Compound; Case; Method; Remark; Result
regular Ga-O bond near the interface of Al2O3 on In0.5Ga0.5As(110); 0.0 Å into the amorphous Al2O3 from interface 1, the upper (110) face of In0.5Ga0.5As against Al2O3, total charge 0, reaction: Ga-O + H2 → Ga-H + H-O; HISS; "one path at one site in one model; not checked against measurements"; "EIS relative to neutral site + H2(g) 0.31 eV; apparent activation energy relative to the separated neutral site and gas-phase H2 0.94 eV; final-state energy, EFS, with the bare neutral site and H2 in the gas phase as the energy zero 0.51 eV"
an O vacancy near the interface of SiO2 on the polar faces of 4H-SiC (model 3); 0.6 Å into the amorphous SiO2 from interface 1, the Si face, (0001), of 4H-SiC against SiO2, total charge 0, reaction: Si-Si + H2 → Si-H + H-Si; RPBE; "one path at one site in one model; not checked against measurements"; "EIS relative to neutral site + H2(g) 0.12 eV; apparent activation energy relative to the separated neutral site and gas-phase H2 2.89 eV; final-state energy, EFS, with the bare neutral site and H2 in the gas phase as the energy zero 1.71 eV"
regular Si–O bond near the a-SiO2/β-Ga2O3(-201) interface; 1.7 Å into the amorphous SiO2 from interface 1, total charge 0, reaction: Si-O + H2 → Si-H + H-O; RPBE; "one path at one site in one model; the bonds that change differ from those named; an end point may not be fully relaxed; the reactants have a lower arrangement; not checked against measurements"; EIS relative to neutral site + H2(g) 1.13 eV